First-principles data

Formula  Case  Theory  Remark  Initial-state ΔBE(Zn 1s) vs. the Zn mean in the defect-free film [eV]  Initial-state Zn 1s core-level shift (CLS) from the same atom's binding energy in the pristine structure [eV]
reduced-density amorphous InGaZnO4 (ρ = 4.75 g cm⁻³)  Zn atom (bonded to 4 O; 3.72 Å from the defect) at an O vacancy holding two H (charge 0; as two H on metals; the missing O was bonded to 2 In and 1 Zn; nearest metals In at 2.1 Å, In at 2.5 Å, Zn at 2.5 Å, Zn at 2.6 Å and Zn at 3.7 Å)  DFT-r2SCAN  not checked against measurements; a learned potential made the glass; with the core hole its sign may differ  -0.28  -0.01